Formula, Case, Method, "d(H–Ge) at the defect (64-atom host supercell, 1 k-point) [angstrom]"
diamond-cubic germanium, "(Ga(Ge) + Hᵢ) complex, at the measured lattice, charge 0, Cs but nearly C3v symmetry", RPBE, 1.603